First-principles data

Within PBEsol, the band of the La-F stretch of F bonded to three La (mixed with the symmetric La-F stretch of F bonded to two La; antisymmetric La-F stretch of F bonded to three La; one mode per cell) on fluorinated hexagonal La2O3(0001), with 15.0 F per nm² (1.2 nm² cell) (remark: such values missed their lab check in r2SCAN+rVV10; one of several forms of this termination; less sure, as it couples to atoms that were held) is found to have a harmonic vibrational frequency of 354 1/cm.
Within PBEsol, the band of the scissor of NH2 bonded to Si (mixed with the scissor of NH2 bonded to Hf; the lower in wavenumber of 2 such; one mode per cell) at the reacting site before the step N-HfCl(NH2)2* + NH3 → N-Hf(NH2)3* + HCl (earlier: HfCl4 binds at N-H and loses Cl as HCl, then NH3 replaces the grafted group's Cl with NH2, releasing HCl (twice)) on β-Si3N4(0001) with 6.0 NH2/nm² and 6.0 NH/nm² (1.5 nm² cell) (remark: such values missed their lab check in r2SCAN+rVV10) is found to have a harmonic vibrational frequency of 1444 1/cm.
Within r2SCAN+rVV10, the band of the rock of CH3 bonded to C (mixed with the skeletal bend at C bonded to two C and O; 8 modes per cell) at the reacting site after the step Si-H* + Ir(acac)3 → Si-Ir(acac)2* + Hacac on H-saturated Si(100)-2×1 (two H per dimer, one on each Si) (1.2 nm² cell) (remark: the product may have lower forms) is found to have a mean harmonic wavenumber weighted by IR intensity of 1026 1/cm and a harmonic wavenumber ν̃ of the deuterated analogue (D instead of H) of 886 1/cm.
Within r2SCAN+rVV10, the band of the bend of OH bonded to Si (one mode per cell) at the reacting site after the step Hf-O-H* + Hf(NMe2)4 → Hf-O-Hf(NMe2)3* + HNMe2 (earlier: HfCl4 binds at O-H and loses Cl as HCl, then H2O replaces the grafted group's Cl with OH, releasing HCl (three times)) on (101)-oriented alpha-cristobalite SiO2 with 4.9 Q3 Si-OH surface sites per nm² (1.6 nm² cell) (remark: such values missed their lab check in r2SCAN+rVV10; the product may have lower forms) is found to have a harmonic vibrational frequency of 1305 1/cm.
Within r²SCAN, the silicon-silicon pair (SiGa–SiGa) in GaP (gallium phosphide) (charge +1, C2v symmetry, local vibrational mode: the 2nd highest of 6, shared by the defect's Si and Si) (remark: a nearby empty level may soften the modes too much) is found to have a harmonic frequency of 450 1/cm, a harmonic vibrational frequency (64-site supercell, single k-point) of 444 1/cm and a harmonic frequency with ³⁰Si replacing ²⁸Si at both Si sites of the defect of 442 1/cm.
Within rev-vdW-DF2, the band of the bend of GeH bonded to three Ge (10 modes per cell) at the reacting site before the step Ge-H* + SiMe3(NMe2) → Ge-SiMe3* + HNMe2 on Ge(111) with each topmost Ge atom capped by a single H (1.2 nm² cell) is found to have a mean harmonic wavenumber weighted by IR intensity of 534 1/cm.
The band of the rock of SiH2 bonded to N and O (one mode per cell) at the reacting site before the step O-SiH2(NEt2)* + H2O → O-SiH2(OH)* + HNEt2 (earlier: SiH2(NEt2)2 binds at O-H and loses NEt2 as HNEt2) on amorphous InGaZnO4 with 6.9 OH per nm² (1.2 nm² cell) was studied in PBEsol (remark: such values missed their lab check in r2SCAN+rVV10; one small patch, and a learned potential made the glass), where its harmonic vibrational frequency equals 671 1/cm.
Within PBEsol, the band of the antisymmetric deformation of CH3 bonded to Ga and Mo (the higher in wavenumber of 2 such; one mode per cell) at the reacting site after the step GaMe3 → GaMe2* + Me* on Mo(110) with no preadsorbed species (1.1 nm² cell) (remark: such values missed their lab check in r2SCAN+rVV10; the product may have lower forms) is found to have a harmonic vibrational frequency of 1350 1/cm.
Within rev-vdW-DF2, the band of the antisymmetric C-H stretch of CH3 bonded to Si (6 modes per cell) at the reacting site before the step O-SiMe3* + Al2Me6 → O-Al2Me5* + SiMe4 (earlier: SiMe3(NMe2) binds at O-H and loses NMe2 as HNMe2) on hydroxylated α-Al2O3(0001), with 15.3 bridging OH per nm² (1.4 nm² cell) (remark: such values missed their lab check in r2SCAN+rVV10) is found to have a mean harmonic wavenumber weighted by IR intensity of 2997 1/cm.
Within r2SCAN+rVV10, a gain peak (mostly the umbrella of CH3 bonded to Si) in the infrared difference spectrum (after less before, reacting groups only, field normal to the surface, 20 cm-1 line width) of the step N-H* + SiMe3(NMe2) → N-SiMe3* + HNMe2 on aminated monoclinic HfO2(001), with 3.8 bridging NH2 and 3.8 bridging OH per nm² (1.1 nm² cell) (remark: such values missed their lab check in r2SCAN+rVV10; the product may have lower forms) is found to have a harmonic vibrational frequency of 1261 1/cm.
The band of the skeletal bend at C bonded to two C and three Ru (one mode per cell) at the reacting site after the step RuCp2 → C10H9Ru* + H* (RuCp2 dissociates at a C-H bond of a ring) on Ru(0001) + 1/4 ML O (hcp hollows, 2×2) (1.0 nm² cell) was studied in rev-vdW-DF2 (remark: such values missed their lab check in r2SCAN+rVV10; the product may have lower forms), where its harmonic vibrational frequency equals 537 1/cm.
The band of the O-H stretch of weakly hydrogen-bonded OH bonded to Ga (one mode per cell) at the reacting site after the step O-H* + MoO2Cl2 → O-MoO2Cl* + HCl on OH/H-terminated GaAs(110) (one OH on each surface Ga, one H on each surface As) (1.4 nm² cell) was studied in PBEsol (remark: the product may have lower forms), where its harmonic vibrational frequency equals 3468 1/cm.
Within HSE06 at r2SCAN's lattice, the lithium-nitrogen pair (Li_i–N_O) in ZnO (zinc oxide) (charge 0, Cs symmetry, local vibrational mode: the 3rd highest of 6, mainly a stretch of Zn-N) (remark: its lab check passed, but had no case like this; may lie within the host's longitudinal optical band) is found to have a harmonic frequency of 621 1/cm.
Within rev-vdW-DF2, the band of the rock of CH3 bonded to N (the highest in wavenumber of 3 such; one mode per cell) at the reacting site before the step SiMe3* → SiMe2* + Me* (earlier: SiMe3(NMe2) dissociates at its bond to NMe2) on Ir(111) with no preadsorbed species (1.0 nm² cell) (remark: such values missed their lab check in r2SCAN+rVV10) is found to have a harmonic vibrational frequency of 1153 1/cm.
Within PBEsol at r2SCAN's lattice, the scandium-nitrogen pair (ScHf–NO) in ordered Hf0.5Zr0.5O2 [Pc] (polar orthorhombic phase, Hf and Zr in alternate (001) planes, charge +1, at a 3-fold site of O, C1 symmetry, local vibrational mode: the only one, mainly a stretch of O-N) (remark: its lab check passed, but had no case like this) is found to have a harmonic frequency of 985 1/cm.
Within PBEsol at r2SCAN's lattice, the hydrogen-magnesium pair (H_i–Mg_Ti) in tetragonal TiSrO3 (charge -1, Cs symmetry, local vibrational mode: the 2nd highest of 3, a bend or wag of H across its bond to O) (remark: the perfect host has unstable modes in r2SCAN) is found to have a harmonic frequency of 974 1/cm.